Calculated properties

* chalcopyrite BeSnAs2, gap: HSE06, wavelength: 1550, thickness: 500: an independent-particle absorption spectrum (r2SCAN, shifted to HSE06's gap) calculated offset of the absorption edge above Eg 0.48 eV, index of refraction at 1550 nm 3.36, birefringence at a wavelength of 1550 nm 0.160